First-principles data

orthorhombic CsTlCu2O2 in Pmmn, #59, elements: Cs and Tl / r2SCAN+U / lowest Cs–Tl antisite pair formation energy: 0.54 eV